## CH3CC* + O* → CH2CC* + OH* on Mo(321)
harmonic transition-state theory on optB88-vdW//rev-vdW-DF2 results
remark: the same calculation in rev-vdW-DF2 missed its lab check on barriers
log10 of the forward reaction rate per site in s⁻¹ at unit coverages and 200 °C: -1.9
log10 of the forward reaction rate per site in s⁻¹ at unit coverages and 300 °C: 0.6
log10 of the forward reaction rate per site in s⁻¹ at unit coverages and 400 °C: 2.4
300 °C reverse rate constant per site at unit coverages, log10(k/s⁻¹): 5.0

## reaction Ru(tmm)(CO)3* → Ru(CH2C(CH)CH2)(CO)3* + H* on Ru(0001) precovered with 3.1 tmm per nm², 1.59 nm² cell, tmm: trimethylenemethane
harmonic transition-state theory on RPBE//rev-vdW-DF2 results
remark: may be too fast, as any rise to the separated fragments isn't counted; the reactant is unbound in this method, so this means little
log10(k1/s⁻¹), forward step, T = 200 °C: -25.0
log10(k1/s⁻¹), forward step, T = 300 °C: -18.8
log10(k1/s⁻¹), forward step, T = 400 °C: -14.5

## N2H4* + Cl* → NH2NH* + HCl* on Rh(111) (6.0 Cl/nm² precoverage), 1.01 nm² cell
harmonic transition-state theory on optB88-vdW//rev-vdW-DF2 results
remark: the same calculation in rev-vdW-DF2 missed its lab check on clean surfaces' barriers
log10 of the forward reaction rate per site in s⁻¹ at unit coverages and 200 °C: -1.0
log10 of the forward reaction rate per site in s⁻¹ at unit coverages and 300 °C: 1.5
log10 of the forward reaction rate per site in s⁻¹ at unit coverages and 400 °C: 3.3
300 °C reverse rate constant per site at unit coverages, log10(k/s⁻¹): 7.7

## the reaction Ir(EtCp)(chd)* → Ir(EtCp)* + chd* on Ir(111), chd: 1,3-cyclohexadiene
harmonic transition-state theory on optB88-vdW//rev-vdW-DF2 results
remark: the same calculation in rev-vdW-DF2 missed its lab check on barriers; the path may rise further; only an estimate, as no saddle converged
log10(k1/s⁻¹), forward step, T = 200 °C: 6.5
log10(k1/s⁻¹), forward step, T = 300 °C: 7.7
log10(k1/s⁻¹), forward step, T = 400 °C: 8.5
300 °C reverse rate constant per site at unit coverages, log10(k/s⁻¹): -18.3
log₁₀ of the surface reaction probability per collision from the gas phase at 300 °C: 0.0